Computed values

binary-encounter-Bethe (BEB) theory on G0W0 levels//ωB97X-D3(BJ) run on gaseous Si(vinyl)F2, name: difluoro(vinyl)silicon (remark: not checked against measurements) finished: electron impact energy at maximum σ_ion = 86 eV
binary-encounter-Bethe (BEB) theory on G0W0 levels//ωB97X-D3(BJ) run on gaseous 1,3-C4H6, name: 1,3-butadiene (remark: not checked against measurements) finished: electron impact energy at maximum σ_ion = 72 eV
binary-encounter-Bethe (BEB) theory on G0W0 levels//ωB97X-D3(BJ) run on gaseous GaMe3(NMe3), name: trimethyl(trimethylamine)gallium (remark: not checked against measurements) finished: electron impact energy at maximum σ_ion = 74 eV
binary-encounter-Bethe (BEB) theory on G0W0 levels//ωB97X-D3(BJ) run on gaseous InI2, name: indium diiodide (remark: not checked against measurements) finished: electron impact energy at maximum σ_ion = 55 eV
binary-encounter-Bethe (BEB) theory on Hartree-Fock orbitals with an ωB97M-V threshold run on gaseous SeH(NiPr2), name: (diisopropylamido)hydridoselenium (remark: not checked against measurements) finished: electron impact energy at maximum σ_ion = 72 eV
binary-encounter-Bethe (BEB) theory on G0W0 levels//ωB97X-D3(BJ) run on gaseous In(CH2SiMe3)Cl2, name: dichloro(trimethylsilylmethyl)indium (remark: not checked against measurements) finished: electron impact energy at maximum σ_ion = 70 eV
binary-encounter-Bethe (BEB) theory on G0W0 levels//ωB97X-D3(BJ) run on gaseous B(vinyl), name: vinylboron (remark: not checked against measurements) finished: electron impact energy at maximum σ_ion = 68 eV
binary-encounter-Bethe (BEB) theory on G0W0 levels//ωB97X-D3(BJ) run on gaseous SnH3(SMe), name: trihydrido(methanethiolato)tin (remark: not checked against measurements) finished: electron impact energy at maximum σ_ion = 60 eV
binary-encounter-Bethe (BEB) theory on G0W0 levels//ωB97X-D3(BJ) run on gaseous SiHBr2I, name: dibromoiodosilane (remark: not checked against measurements) finished: electron impact energy at maximum σ_ion = 58 eV
binary-encounter-Bethe (BEB) theory on Hartree-Fock orbitals with an ωB97M-V threshold run on gaseous AsMe2(NEt2), name: (diethylamino)dimethylarsine (remark: not checked against measurements) finished: electron impact energy at maximum σ_ion = 72 eV
binary-encounter-Bethe (BEB) theory on G0W0 levels//ωB97X-D3(BJ) run on gaseous Sn(nBu)Cl2, name: butyldichlorotin (remark: not checked against measurements) finished: electron impact energy at maximum σ_ion = 67 eV
binary-encounter-Bethe (BEB) theory on G0W0 levels//ωB97X-D3(BJ) run on gaseous GaFCl2, name: dichlorofluorogallium (remark: not checked against measurements) finished: electron impact energy at maximum σ_ion = 84 eV